## a shorted capacitor of tetragonal (P4mm) PbTiO3 (001) between VN(001) electrodes, 16 cation planes thick, ending in TiO2 below and PbO above, rock-salt VN strained to fit the film, abrupt single-domain model, at the bottom electrode
r²SCAN+rVV10 results
remark: this method missed its lab check; the electrode is strained by up to 5.3%; sensitive to spin; carriers spilled into the film in r2SCAN+rVV10, so barriers and fields reflect a pinned band edge, not the interface; sensitive to the k-mesh; includes any change in the interface's bonding
eff. screening length: 0.013 angstrom